Computed values

Calculations on Al2MgGeN4 (#31) (temperature: 300, bands: hse06, carriers: holes, doping: 19) with phonons at Γ and the response to a field (r²SCAN) yield a DC dielectric constant specified in the AMSET settings of 8.4 and an effective polar phonon energy of 100 meV.
With r²SCAN, we obtain for ZnCu2SiSe2S2 (#31) an E_f of -0.57 eV/atom.
With DEVSIM, from full matrix elements in PBEsol, on HSE06's bands, we obtain for zinc-blende BeS (#216) (carriers: holes, level: full, length: 16, thickness: 5, oxide: 1, gates: 2, supply: 0.7, off: -8) an on-state current of the p-type transistor of 730 μA/μm.
With r²SCAN+U, we obtain for CrNaK2F6 (#225) a calculated band-gap energy of 4.15 eV.
With r²SCAN, we obtain for MgNd2O4 (#62) (remark: without LO-TO splitting) an ω_max(Γ) of 677 cm⁻¹.
With r²SCAN+DMFT at 600 K with a fixed double counting, paramagnetic, with an assumed rate for phonons, we obtain for Ga4Mn (#229) (remark: with mostly assumed scattering) a ρ(T = 600 K) calculated within DMFT of 82 micro-ohm cm.
With r²SCAN, we obtain for the (01-14) face of Ga2CuSc3 (#164) a specific surface energy of 1.35 J/m².
With r²SCAN, we obtain for the (311) face of In2Hf6N (#225) a specific surface energy of 1.93 J/m².
With r²SCAN, we obtain for the (001) surface of RbLaTa2O7 (P4/mmm) (remark: may be polar) a specific surface energy of 1.31 J/m².
With r²SCAN, we obtain for ScHfGe4 (Amm2) an electron–phonon coupling constant times mean square phonon energy in r2SCAN of 136 meV² and an ω_log (r2SCAN) of 17.9 meV.
With r²SCAN, we obtain for the (101) face of GaCuSeS (#25) (remark: may be polar) a specific surface energy of 0.63 J/m².
With r²SCAN, we obtain for the (51-2) surface of La2BC (C2/m) a WF of 2.40 eV.
Calculations on ordered HfSe1.5S1.5 (#6) with at 0 K, r²SCAN+rVV10 yield a largest component of the clamped Pockels tensor of 5.01 pm/V, a largest n³r at constant strain of 123.2 pm/V and a clamped (n³r/ε)_max with ε along the field of 12.46 pm/V.
With the Bethe-Salpeter equation (on r²SCAN's bands), we obtain for In2TeO6 (#150) a Bethe-Salpeter binding energy E_b of the first singlet exciton of 0.224 eV and an offset above S_1 of the lowest singlet exciton that is not optically dark of 76 meV.
Calculations on ordered AlSb0.5P0.5 (#122) with r²SCAN yield a calculated smallest direct gap of 1.51 eV.
With r²SCAN+rVV10, we obtain for AgZn2GaSe2S2 (Cm) a mass per unit volume of 5.02 g/cm^3, an E_compound − E_competing phases of 66 meV atom⁻¹ and a cohesive energy of 3.32 eV/atom.
Calculations on ordered Hf0.25Ti0.75C (#221) with r²SCAN yield a mass per unit volume of 7.12 g/cm^3, an E_compound − E_competing phases of 54 meV atom⁻¹, a cohesive energy of 7.31 eV/atom and a DOS at E_F of 0.11 per eV per atom.
Calculations on MgCd2Se3 (Cmc21) with r²SCAN+rVV10 yield an E_f of -0.97 eV/atom.
Calculations on ordered Ti2Ga2.5Al0.5 (#83) with r²SCAN yield a net magnetization of 0.00 Bohr magnetons per atom.
With r²SCAN+rVV10, harmonic, we obtain for ordered Mg0.2Cd0.8Te (#119) (element: Te) a lowest Γ-point optical phonon frequency (r2SCAN, negative if imaginary) of 29 cm⁻¹, a r2SCAN wavenumber of the highest optical mode at Γ excluding the non-analytical term of 271 cm⁻¹, a minimum r2SCAN phonon frequency at cell-doubling zone-boundary points (negative if imaginary) of 17 cm⁻¹ and a highest phonon frequency calculated with r2SCAN of 281 cm⁻¹.
With LDA, we obtain for the (021) face of ScGe2 (#63) a WF of 4.79 eV.
With r²SCAN, we obtain for the (122) face of SnTl3Zr12 (#47) a WF of 3.63 eV.
Calculations on Li4CoF7 (P1) with r²SCAN+U yield an incompressibility of 45 GPa.
Calculations on PbNi2V2O8 (I41cd) with r²SCANh yield an E_f of -2.11 eV/atom.